DFT results

monoclinic Pb4S3Te (C2/m), ε = +1.5% along [100], all other strain components zero; HSE06; computed minimum direct energy gap: 1.042 eV; energy difference ΔE with respect to the unstrained lattice: 1.478 meV per atom; uniaxial tensile stress (negative in compression): 1.170 GPa
trigonal Rb2CuNiCl6 (P-3m1); mBEEF; computed bandgap energy: 0.00 eV
rhombohedral PbNiC2O6 (R-3m); r2SCAN; V/N: 11.5 Å³ per atom
tetragonal FrK2NbO4 (I-42m), [110]–[001] shear strain: +1.5%; r2SCAN; directional harmonic mean hole mass ⟨1/m_h*⟩⁻¹: 2.901 m0; energy difference ΔE with respect to the unstrained lattice: 0.162 meV per atom; stress in shear: 0.164 GPa
cubic MnRuRhGe (F-43m); rMS-RPBEl; net magnetic moment μ: 1.01 μB per atom
Ta3Sn (Pm-3n), +2% uniaxial strain along [111]; r2SCAN; density of states within about 0.2 eV of the Fermi energy: 1.026 states/eV per atom; energy difference ΔE with respect to the unstrained lattice: 1.846 meV per atom; uniaxial tensile stress (negative in compression): 1.444 GPa
triclinic MnAu2Ag6 (P-1); optPBE-vdW; computed bandgap energy: 0.00 eV
monoclinic Mo4CoNi3Si4 (Pm), keeping the Ti4CoNi3Si4 lattice; r2SCAN; nearest-neighbor distance averaged over all atoms: 2.373 Å; average distance from the Mo site to its 11 nearest neighbors: 2.720 Å
monoclinic PbGeSi3 (C2/m); MACE-MPA-0 (machine-learned potential); isotropic shear modulus μ (Hill approximation): 24.36 GPa; VRH Young's modulus: 64.49 GPa; isotropic Poisson ratio (VRH): 0.324; v_L (polycrystal): 4.346 km s⁻¹; shear sound speed (polycrystalline): 2.219 km s⁻¹; Debye temperature (elastic): 255.1 K
triclinic C4H8N2O2Se (P-1), (010) plane strained biaxially by +1%; HSE06+D3 (remark: doubtful: the result may have an error that comes from the set-up or the analysis); energy difference ΔE with respect to the unstrained lattice: -0.094 meV per atom
rhombohedral In4AlN4Sb (R3m); optB88-vdW; density of states within about 0.2 eV of the Fermi energy: 0.151 states/eV per atom
orthorhombic Sn5Pb3Si2 (Imm2), (010) plane strained biaxially by -1.5%; r2SCAN; unit-cell edge length a: 4.453 Å; unit cell dimension b: 4.621 Å; unit cell dimension c: 32.20 Å; ρ_calc: 6.372 g/cm3; nearest-neighbor distance averaged over all atoms: 2.736 Å; min. Si–1NN distance: 2.650 Å
triclinic C10H12P2O4 (P-1), at 1 GPa; HSE06+D3; V/N: 9.9 Å³ per atom
orthorhombic NbV2Sn (Ama2); r2SCAN+D3(BJ); formation enthalpy: -0.13 eV/atom
Zn3SeTe2 (C222); LDA; V/N: 22.8 Å³ per atom
triclinic Pd2CoNiSb8 (P-1), +1.5% equibiaxial strain in (001), other strain components zero; BEEF-vdW; density of states within about 0.4 eV of the Fermi energy: 0.493 states/eV per atom
monoclinic Al3P2As (C2/m), ordered, space group Immm; LDA; density of states within about 0.4 eV of the Fermi energy: 0.336 states/eV per atom
rhombohedral Mg2YAsO6 (R3), ordered R3 structure with 46% unlike-atom pairs; MACE-MPA-0 (machine-learned potential); V/N: 10.9 Å³ per atom
trigonal RuRh4Ni5 (P3m1), +2.25% equibiaxial strain in (0001), other strain components zero; r2SCAN; net magnetic moment μ: 0.60 μB per atom
rhombohedral PtZr3S6Se2 (R-3m); LDA (remark: doubtful: the gap is so narrow that the bands may be crossed or inverted); computed minimum direct energy gap: 0.348 eV
Zr2Ti2CrN5 (Cm), spins parallel; HSE06; highest spin moment of any atom: 2.284 μ_B
orthorhombic TbOF (Cmme); PBEsol+U; highest spin moment of any atom: 5.885 μ_B
orthorhombic Ti3Ga3Al2 (Pmmm); HSE06; density of states within about 0.2 eV of the Fermi energy: 0.390 states/eV per atom; isotropic shear modulus μ (Hill approximation): 83.91 GPa; VRH Young's modulus: 203.8 GPa; isotropic Poisson ratio (VRH): 0.215; v_L (polycrystal): 6.532 km s⁻¹; shear sound speed (polycrystalline): 3.938 km s⁻¹
cubic Ta3VMn4Co8 (Pm-3m), (111) plane strained biaxially by +1%; CHGNet 0.3.0 (machine-learned potential); energy difference ΔE with respect to the unstrained lattice: 1.511 meV per atom; average in-plane stress (tensile positive): 1.771 GPa